Simulation summary

Calculations on the gas-phase dissociation SiCl3(NiPr2)⁺ → SiCl3 + NiPr2⁺ (rearranged) with ωB97M-V//ωB97X-D3(BJ) (remark: not checked against measurements) yield a dissociation energy D_0 of 1.05 eV.